WAl2Cu (P4/mmm) by DFT (r2SCAN) -> cell volume per atom 14 A^3/atom